With rev-vdW-DF2, we obtain for a bilayer of GaSe-type Ga2SSe (S-Ga-Ga-Se from the bottom) on GaS in AbbA BccB stacking (stacking order: bottom → top, anions: uppercase, in-plane lattices: strained to match) (remark: not checked against measurements; sensitive to the choice of valence shells) an interlayer distance between facing atomic planes of 3.110 Å.